## gas-phase dissociation SiH2(OMe)⁺ → SiH(OMe)⁺ + H
ωB97M-V//ωB97X-D3(BJ) results
remark: not checked against measurements
0 K dissociation energy: 3.71 eV

## O vacancy in the near-interface region of SiO2 on strained Si0.75Ge0.25(001) (matched to Si), 0.9 Å into the Si0.75Ge0.25 from interface 1, total charge 0, reaction: Si-Si + H2 → Si-H + H-Si
r2SCAN + transition-state theory with a kT/h prefactor results
remark: one path at one site in one model; not checked against measurements
zero-point-corrected log10 of the reverse reaction rate in s⁻¹ at 125 °C: -11.9
zero-point-corrected log10 of the reverse reaction rate in s⁻¹ at 400 °C: -1.5

## AlN(0001) with NH2 (θ = 3/4) and NH3 (θ = 1/4) coadsorbed on separate top-layer Al atoms, C atom (bonded to 3 H and Al; one of 2 alike) of intact adsorbed AlMe2Cl, adsorbed at an areal density of 1.00/nm²
r2SCAN ΔSCF on r2SCAN+rVV10 geometries results
remark: not checked against measurements; the slab has an unscreened polarization field
ΔBE(C 1s) vs. C bonded to 3 H and Al in AlMe2Cl(g): -2.83 eV
initial-state part of the C 1s shift (relative to C bonded to 3 H and Al in gaseous AlMe2Cl): -1.74 eV
final-state (screening) part of the C 1s shift (relative to C bonded to 3 H and Al in gaseous AlMe2Cl): -1.09 eV

## decomposition of surface-bound SiBr2 to surface-bound SiBr and bromine adatom on Mo(111)
rev-vdW-DF2 results
remark: this method missed its lab check; a reactant or product has no intact minimum; further bonds break past the saddle
energy barrier for the surface reaction from the adsorbed initial state: 0.03 eV
transition-state energy referenced to the vapour-phase reactant: -3.68 eV

## initially unpassivated aluminum (100) surface with fluorine adsorbed to an areal density of 0.8 atoms/nm², reaction HF(g) → F(surface) + 1/2 H2(g), A = 1.27 nm² per surface cell
r2SCAN+rVV10 results
remark: this method missed its lab check
integral reaction energy at this coverage, averaged from zero coverage: -1.57 eV

## ion-pair production in the gas phase (e + SiHFClI → SiFClI⁺ + H⁻ + e)
B2GP-PLYP-D3(BJ)//ωB97X-D3(BJ) results
remark: not checked against measurements
0 K thermochemical threshold energy: 11.04 eV

## clean Ru(0001), reaction MoO2Cl2 → MoOCl2* + O* at a full inhibitor layer of ethanol (bound by EtOH → C2H5O* + ½ H2; 5.7 per nm²), less one molecule per cell,, slab cell with a surface area of 1.57 nm²
optB88-vdW//r2SCAN+rVV10 results
remark: not checked against measurements; the inhibitors move aside, over an unknown barrier; the top may be a constrained point on the way into the layer
ΔE‡ relative to the separated reactants: -0.82 eV
ΔE_TS = E_TS(with inhibitor) − E_TS(without inhibitor), best site on each surface: 1.65 eV

## WGe2 (tungsten digermanide) (Pnma, No. 62), relaxed using the r2SCAN functional, b the shortest axis and c the longest
DFT-PBEsol results
⟨v_F⟩: 3.88 ×10⁵ m/s

## gaseous CH3CH(CH3)NH2
PBE0-D3(BJ) results
shortest C-H distance: 1.090 angstrom
length of the longest C-H bond: 1.10 angstrom
C-C distance: 1.52 Å
d(C-N): 1.46 angstrom
d(N-H): 1.01 angstrom

## H_i in low-density a-InGaZnO4 (ρ = 5.24 g/cm³)
DFT-HSE06 results
remark: a learned potential made the glass; not checked against measurements; leaves out levels buried in the valence band; some of its traps are shallow in r2SCAN, and may ionise in a larger cell
standard deviation over sites of the filled Kohn-Sham defect level (charge -1, as a hydroxyl beside two trapped electrons): 0.44 eV

## scission of surface-bound Al(C2H5)Cl2 into surface-bound AlCl2 and C2H5 on the Al/Rh termination of RhAl(110)
optB88-vdW//rev-vdW-DF2 results
remark: this method puts whole depositions too far uphill
reaction energy E_rxn, non-interacting separate adsorbates: 0.15 eV

## hydroxylated α-quartz SiO2(0001) (9.7 geminal silanols/nm²), etch step (*O)Si(OH)3 + H2O(g) → *OH + Si(OH)4(g) (H2O breaking the last Si-O back bond; once the site has reacted with 1 H2O), 1.44 nm² slab model
r2SCAN+rVV10 results
pre-reaction highest occupied energy level of the slab with respect to vacuum: -7.95 eV
energy of the lowest unoccupied state of the initial slab, referenced to vacuum: -1.64 eV
highest occupied eigenvalue of the reacted slab, referenced to the vacuum level, with no gas-phase products present: -7.82 eV
E_LUMO − E_vac of the slab (after the step, any gaseous product desorbed): -1.67 eV

## [Mn(C3H2O4)(H2O)4] in water, octahedral, sextet, ligand bound by 2 carboxyl O; ligand, in any protonation state: malonate
B3LYP-D4/C-PCM with 12 explicit outer waters results
⟨r(Mn–O_carboxyl)⟩: 2.183 angstrom
mean manganese–oxygen distance for inner-sphere water ligands: 2.235 angstrom
number of hydrogen bonds donated to outer-sphere water molecules: 7
n_HB accepted from outer-shell waters: 8

## breaking of the In-As bond in a cluster model of InAs, In(OH)2(H2O)-AsH2, on reaction with H2SO4 in the aqueous phase, 3 extra explicit H2O, [preassociated etchant] = 1 M, via initial coordination of the entering group to the metal
PBE0-D3(BJ)/SMD//B3LYP-D4 results
remark: this method missed its lab check; the metal has fewer neighbors than in many solids, so may react far more easily than its film; the metal may hold too few waters; ωB97M-V's barriers on metals are below measured ones
maximum Gibbs energy rise from the reactants or any minimum to a later transition state at 25 °C: 96.0 kJ/mol
log10(k_Eyring/s⁻¹) per bond at 25 °C with 1 mol/L pre-associated etchant: -4.0

## Si(100)-(2×1) with one OH and one H coadsorbed on each dimer in a non-alternating arrangement along the row, surface Si atom (bonded to O and 2 Si, and to C of the adsorbate; 1.4 Å below the adsorbate-free surface's top heavy atom) beside reacted CO (inserted into a surface Si-Si bond), adsorbed at an areal density of 0.85/nm²
PBEsol ΔSCF on r2SCAN+rVV10 geometries results
remark: other products may be lower
Si 2p3/2 BE (vs. E_vac of the adsorbate-free surface, one-point calibration to experiment): 104.52 eV
ΔE_B(Si 2p3/2) relative to the substrate line: 0.81 eV

## α-aluminum oxide (R-3c, No. 167), carbon replacing aluminum adjacent to a vacancy on the aluminum sublattice, charge -1, spin 1/2, about C1 symmetry, nucleus: Al with 6 O at 1.84 to 1.98 Å, 1.87 Å from the atom with the most spin
r2SCAN on HSE06 geometries results
remark: the isotropic part lacks core polarization
²⁷Al isotropic hyperfine coupling constant: -18.0 MHz
²⁷Al anisotropic hyperfine constant b (A∥ = a + 2b): 1.03 MHz